Computed values

| formula | symmetry | functional | energy of formation [eV per atom] |
|---|---|---|---|
| ordered Cs0.5Rb0.5Bi | P21/c, #14 | DFT-r2SCAN | -0.51 |